Calculations on YIrIn4 [Cmcm] with r2SCAN yield an occupation n_5p per In atom of 2.1 and an EF-referenced center of mass of the occupied In 5p partial DOS of -3.36 eV.
With r2SCAN, we obtain for Dy7Co4InGe12 [P4/m] an occupation n_5d per Dy atom of 2.3, an EF-referenced center of mass of the occupied Dy 5d partial DOS of -2.82 eV, an occupation n_3d per Co atom of 8.0, an EF-referenced center of mass of the occupied Co 3d partial DOS of -1.75 eV, an occupation n_5s per In atom of 1.1 and an EF-referenced center of mass of the occupied In 5s partial DOS of -6.13 eV.